Simulation summary

1. the gas-phase reaction Si(GeH3)Cl3 → SiCl3 + GeH3: ωB97M(2)//PBE0-D3(BJ) bond dissociation enthalpy at 298 K 313.4 kJ/mol
2. NF3 adsorbed on 4H-SiC(0001), with one H on each top Si atom, coverage 1.02 per nm², intact: r²SCAN+rVV10 net Bader charge on the adsorbate -0.02 e, vacuum level shift on adsorption -0.09 eV